DFT results

berlinite (AlPO4) (P3121); an optimally tuned hybrid; theoretical band gap: 10.19 eV; vs expt.: AlPO4 (phase not stated): optical gap = 8.1 eV
Ru2CrSi (Fm-3m); DFT-LDA; mean atomic volume: 12.3 Å³ per atom
TiMo2Mn4Al (R-3m); r²SCAN; mean atomic volume: 12.8 Å³ per atom
trigonal nickel manganese chloride NiMn₈Cl₁₈ (No. 164); r2SCAN+U; volumetric mass density: 3.10 g cm⁻³; signed distance to the hull of all other phases (positive above): 25 meV/atom
CrBe2 (P63/mmc); r²SCAN; mean atomic volume: 9.5 Å³ per atom
Zr2AgAl3 (P63/mmc); r²SCAN; volumetric mass density: 5.76 g cm⁻³; signed distance to the hull of all other phases (positive above): -27 meV/atom; cohesive energy (E_coh): 4.68 eV per atom; DOS(EF): 0.46 per eV per atom
orthorhombic silver aluminum tin sulfide AgAlSnS₄ (No. 74); r²SCAN; volumetric mass density: 4.39 g cm⁻³; signed distance to the hull of all other phases (positive above): 17 meV/atom; cohesive energy (E_coh): 3.79 eV per atom
hexagonal strontium phosphide SrP (No. 189); DD-r2SCANH with spin-orbit coupling; theoretical band gap: 1.45 eV
RbAl3F10 (P4/mbm); r²SCAN; mean atomic volume: 12.3 Å³ per atom
TlBi3O4I2 (Amm2); r2SCAN+rVV10; volumetric mass density: 8.46 g cm⁻³; signed distance to the hull of all other phases (positive above): 22 meV/atom; cohesive energy (E_coh): 3.58 eV per atom
monoclinic N6 Ra1 (No. 12); HSE; theoretical band gap: 4.60 eV
trigonal sodium bismuth nickel oxide NaBiNi₂O₆ (No. 149); r2SCAN+U; E_form: -1.14 eV per atom